Calculated properties

one-shot HSE06 on r2SCAN+rVV10 orbitals and geometries predicts that a free-standing ZrO2 slab (parent phase: tetragonal P42/nmc, orientation: (101), cation layers: 6) (3.6 × 3.6 × 5.2 Å indexing cell, bare, 1 Zr replaced by Y and 1 H in interstitial sites per 45 Å² cell, dopants in the top cation layer) (remark: not checked against measurements) has an energy of solution with bixbyite Y2O3 and H2O as reactants and monoclinic ZrO2 as product of -1.708 eV per Y.
r2SCAN on r2SCAN+rVV10 geometries gives a free-standing (111) slab of polar orthorhombic (Pca21) Hf0.5Zr0.5O2 with 6 cation layers (polar axis ∥ c, Hf–Zr alternating planes, 1×2 cell, 2(OH⁻ on +P face + H⁺ on −P face), 2 Y on Hf and 1 V_O per 91 Å² cell, dopants at the −P surface, in its outermost cation layer) (remark: not checked against measurements; includes a lasting rearrangement of the host) an E_sol vs. Y2O3 (bixbyite, consumed) and HfO2 (monoclinic, released) of -0.715 eV per Y.
r2SCAN+rVV10 predicts that a free-standing (010) film of 6 cation layers cut from polar orthorhombic (Pca21) HfO2 (polar axis c, 2×1 cell, bare, doped with 2 Y for Hf and 1 O vacancy per 53 Å² cell, dopants in the outermost cation layer at the face with the higher vacuum level before doping) (remark: not checked against measurements) has an E_sol vs. Y2O3 (bixbyite, consumed) and HfO2 (monoclinic, released) of -0.239 eV per Y and a doping-induced change in the work function difference between faces (initially higher vacuum-level face minus initially lower) of -1.79 eV.